First-principles data

Formula & Case & Theory & Remark & Result \\
\hline
amorphous InGaZnO_x (In/Ga/Zn molar ratio 3/1/1) & O atom (of a hydroxyl; neighbours In at 2.24 Å (which has 5 O), In at 2.33 Å (6 O), In at 2.37 Å (6 O), Zn at 2.49 Å (5 O); H at 0.972 Å; 0.97 Å from the defect) at interstitial H (charge +1; as a hydroxyl; nearest metals Zn at 2.5 Å, In at 2.7 Å, Zn at 2.7 Å, In at 2.8 Å and Zn at 2.8 Å) & r²SCAN with half a core hole & such values missed their lab check; a learned potential made the glass & O K-edge absorption onset shift relative to the same atom without the defect 2.54 eV; O K-edge absorption centroid shift relative to the same atom without the defect 1.77 eV \\
amorphous InGaO_x (In/Ga = 1/1) & O atom (neighbours Ga at 1.89 Å (which has 4 O), In at 2.08 Å (4 O), In at 2.18 Å (5 O); 2.12 Å from the defect) at an O vacancy (charge +2; the missing O was bonded to 2 In and 1 Ga; nearest metals In at 2.2 Å, In at 2.4 Å, Ga at 2.8 Å, Ga at 3.1 Å and Ga at 3.4 Å) & LAK with a full core hole on r²SCAN geometries & such values missed their lab check; a learned potential made the glass; includes a lasting rearrangement of the glass & O K-edge absorption onset shift relative to the same atom without the defect -0.35 eV; O K-edge absorption centroid shift relative to the same atom without the defect 0.14 eV \\
amorphous InZnO_x (In/Zn = 1/3) & O atom (neighbours Zn at 1.93 Å (which has 4 O), Zn at 2.08 Å (4 O), In at 2.13 Å (4 O), In at 2.48 Å (6 O); 1.81 Å from the defect) at an O vacancy (charge +2; the missing O was bonded to 4 In; nearest metals In at 2.2 Å, In at 2.5 Å, In at 2.6 Å, In at 2.6 Å and Zn at 2.9 Å) & LAK with a full core hole on r²SCAN geometries & such values missed their lab check; a learned potential made the glass & O K-edge absorption onset shift relative to the same atom without the defect -0.06 eV; O K-edge absorption centroid shift relative to the same atom without the defect -0.26 eV \\
amorphous InGaZnO_x (In/Ga/Zn molar ratio 5/1/6) & O atom (neighbours Zn at 1.96 Å (which has 4 O), Ga at 1.99 Å (3 O), Zn at 2.00 Å (4 O), Zn at 2.09 Å (4 O); 3.05 Å from the defect) at an O vacancy (charge 0; the missing O was bonded to 1 In, 1 Ga and 1 Zn; nearest metals Ga at 1.5 Å, Zn at 1.7 Å, In at 2.4 Å, Zn at 3.2 Å and In at 3.7 Å) & r²SCAN with half a core hole & such values missed their lab check; a learned potential made the glass & O K-edge absorption onset shift relative to the same atom without the defect -0.60 eV; O K-edge absorption centroid shift relative to the same atom without the defect -0.17 eV \\
amorphous InGaZnO4 (cooled at 3 K/ps) & O atom (neighbours In at 2.16 Å (which has 6 O), In at 2.18 Å (6 O), In at 2.19 Å (6 O); 3.76 Å from the defect) at an O vacancy (charge 0; the missing O was bonded to 2 Ga and 1 Zn; nearest metals Zn at 1.4 Å, Ga at 1.6 Å, Ga at 2.6 Å, Ga at 3.2 Å and Zn at 3.5 Å) & r²SCAN with a full core hole & such values missed their lab check; a learned potential made the glass & O K-edge absorption onset shift relative to the same atom without the defect -0.60 eV; O K-edge absorption centroid shift relative to the same atom without the defect -0.24 eV \\
In2O3 with an amorphous structure & O atom (of those within 4 Å) whose 1s level changes most at an O vacancy (charge 0) & r²SCAN with half a core hole & such values missed their lab check; a learned potential made the glass; most sites may ionize in a larger cell; some sites aren't minima in HSE06; some sites include a lasting rearrangement of the glass & O K-edge onset shift relative to the same atom without the defect, averaged over 12 sites -0.33 eV; minimum signed shift among 12 sites of the O K-edge NEXAFS onset from that of the same atom in the defect-free cell -0.89 eV; edge-onset shift ΔE in the O K-edge absorption spectrum versus the same atom in the defect-free host, highest of 12 sites 0.20 eV; standard deviation (1σ) of the O K-edge absorption onset shift over 12 sites 0.32 eV; shift of the onset of the O K-edge absorption (relative to the same atom without the defect, mean over the 5 sites where it's bonded to 3 In) -0.37 eV; shift of the onset of the O K-edge absorption (relative to the same atom without the defect, mean over the 7 sites where it's bonded to 4 In) -0.30 eV \\
amorphous InGaZnO_x (In/Ga/Zn molar ratio 3/1/2) & O atom (neighbours Zn at 2.07 Å (which has 4 O), In at 2.15 Å (5 O), In at 2.20 Å (5 O), In at 2.25 Å (5 O); 3.34 Å from the defect) at an O vacancy (charge +2; the missing O was bonded to 3 In and 1 Zn; nearest metals Zn at 1.9 Å, In at 1.9 Å, In at 2.6 Å, In at 2.9 Å and In at 3.0 Å) & r²SCAN with half a core hole & such values missed their lab check; a learned potential made the glass & O K-edge absorption onset shift relative to the same atom without the defect 0.64 eV; O K-edge absorption centroid shift relative to the same atom without the defect -0.30 eV \\
amorphous InGaZnO_x (In/Ga/Zn molar ratio 2/1/2) & O atom (neighbours Zn at 2.00 Å (which has 4 O), Zn at 2.02 Å (4 O), In at 2.18 Å (5 O), In at 2.25 Å (6 O); 2.7 Å from the defect) at an O vacancy (charge 0; the missing O was bonded to 2 Ga and 1 Zn; nearest metals Ga at 1.4 Å, Ga at 1.7 Å, Zn at 2.0 Å, Zn at 3.0 Å and In at 3.2 Å) & r²SCAN with a full core hole & such values missed their lab check; a learned potential made the glass & O K-edge absorption onset shift relative to the same atom without the defect 0.04 eV; O K-edge absorption centroid shift relative to the same atom without the defect -0.12 eV \\
amorphous InGaO_x (In/Ga = 3/1) & O atom (of a hydroxyl; neighbours In at 2.13 Å (which has 6 O), In at 2.27 Å (6 O), In at 2.30 Å (6 O); H at 1.003 Å; 1.0 Å from the defect) at interstitial H (charge +1; as a hydroxyl; nearest metals In at 2.5 Å, In at 2.7 Å, In at 2.7 Å, In at 2.9 Å and In at 3.0 Å) & r²SCAN with half a core hole & such values missed their lab check; a learned potential made the glass; includes a lasting rearrangement of the glass & O K-edge absorption onset shift relative to the same atom without the defect 2.17 eV; O K-edge absorption centroid shift relative to the same atom without the defect 1.59 eV \\
amorphous InGaZnO_x (In/Ga/Zn molar ratio 5/1/3) & O atom (neighbours Zn at 2.11 Å (which has 4 O), In at 2.12 Å (5 O), Zn at 2.20 Å (5 O), In at 2.32 Å (5 O); 2.54 Å from the defect) at an O vacancy (charge +2; the missing O was bonded to 3 In; nearest metals In at 2.3 Å, In at 2.6 Å, In at 2.6 Å, Zn at 2.9 Å and In at 2.9 Å) & LAK with a full core hole on r²SCAN geometries & such values missed their lab check; a learned potential made the glass & O K-edge absorption onset shift relative to the same atom without the defect -0.34 eV; O K-edge absorption centroid shift relative to the same atom without the defect 0.05 eV \\
amorphous In-Ga-Zn oxide (In:Ga:Zn = 1:2:1) & O atom (neighbours Ga at 1.84 Å (which has 4 O), Ga at 1.92 Å (4 O), Zn at 2.03 Å (4 O); 2.14 Å from the defect) at an O vacancy (charge 0; the missing O was bonded to 1 In, 2 Ga and 1 Zn; nearest metals Ga at 1.6 Å, In at 1.7 Å, Ga at 2.1 Å, Zn at 2.5 Å and Zn at 3.6 Å) & r²SCAN with a full core hole & such values missed their lab check; a learned potential made the glass & O K-edge absorption onset shift relative to the same atom without the defect -0.23 eV; O K-edge absorption centroid shift relative to the same atom without the defect -0.24 eV \\
amorphous InGaZnO_x (In/Ga/Zn molar ratio 1/3/6) & hydroxyl's O at interstitial H (charge +1) & LAK with a full core hole on r²SCAN geometries & such values missed their lab check; a learned potential made the glass; some sites aren't minima in HSE06; some sites include a lasting rearrangement of the glass & shift in the O K-edge absorption threshold from that of the same atom with no defect, average of the 3 sites with bonds to 1 gallium and 1 zinc atoms 1.62 eV; shift in the O K-edge absorption threshold from that of the same atom with no defect, average of the 3 sites with bonds to 1 indium and 2 zinc atoms 1.72 eV; shift of the onset of the O K-edge absorption (relative to the same atom without the defect, mean over the 3 sites where it's bonded to 3 Zn) 1.90 eV; O K-edge absorption centroid shift relative to the same atom without the defect, averaged over 15 sites 0.92 eV; defect-induced shift of the O K-edge XAS centroid for the same atom (lowest of 15 sites) 0.57 eV; maximum signed shift among 15 sites of the O K-edge NEXAFS centroid from that of the same atom in the defect-free cell 1.20 eV \\
amorphous InGaZnO_x (In/Ga/Zn molar ratio 4/2/3) & O atom (neighbours In at 2.08 Å (which has 4 O), In at 2.09 Å (5 O), In at 2.21 Å (6 O); 2.28 Å from the defect) at an O vacancy (charge +2; the missing O was bonded to 4 In; nearest metals In at 2.3 Å, In at 2.3 Å, In at 2.6 Å, In at 2.6 Å and In at 3.3 Å) & LAK with a full core hole on r²SCAN geometries & such values missed their lab check; a learned potential made the glass & O K-edge absorption onset shift relative to the same atom without the defect 0.04 eV; O K-edge absorption centroid shift relative to the same atom without the defect -0.04 eV \\
amorphous InGaZnO_x (In/Ga/Zn molar ratio 1/1/2) & O atom (neighbours Zn at 1.94 Å (which has 3 O), Zn at 1.96 Å (4 O), Zn at 2.11 Å (4 O), Zn at 2.26 Å (4 O); 2.72 Å from the defect) at an O vacancy (charge 0; the missing O was bonded to 1 In, 1 Ga and 2 Zn; nearest metals Ga at 1.7 Å, Zn at 1.7 Å, In at 1.8 Å, Zn at 2.3 Å and In at 3.4 Å) & LAK with a full core hole on r²SCAN geometries & such values missed their lab check; a learned potential made the glass & O K-edge absorption onset shift relative to the same atom without the defect -0.10 eV; O K-edge absorption centroid shift relative to the same atom without the defect -0.23 eV \\
amorphous InGaZnO_x (In/Ga/Zn molar ratio 10/1/1) & O atom (of a hydroxyl; neighbours In at 2.11 Å (which has 6 O), In at 2.13 Å (6 O); H at 0.973 Å; 0.97 Å from the defect) at interstitial H (charge +1; as a hydroxyl; nearest metals In at 2.6 Å, In at 2.6 Å, Ga at 2.7 Å, In at 3.1 Å and Zn at 3.2 Å) & r²SCAN with a full core hole & such values missed their lab check; a learned potential made the glass & O K-edge absorption onset shift relative to the same atom without the defect 2.41 eV; O K-edge absorption centroid shift relative to the same atom without the defect 0.82 eV \\
amorphous InGaZnO_x (In/Ga/Zn molar ratio 1/3/2) & O atom (of a hydroxyl; neighbours Ga at 2.05 Å (which has 5 O), In at 2.28 Å (5 O), In at 2.34 Å (6 O); H at 0.991 Å; 0.99 Å from the defect) at interstitial H (charge +1; as a hydroxyl; nearest metals Ga at 2.4 Å, Zn at 2.6 Å, In at 2.6 Å, Ga at 2.7 Å and Zn at 2.9 Å) & r²SCAN with a full core hole & such values missed their lab check; a learned potential made the glass & O K-edge absorption onset shift relative to the same atom without the defect 1.61 eV; O K-edge absorption centroid shift relative to the same atom without the defect 0.73 eV \\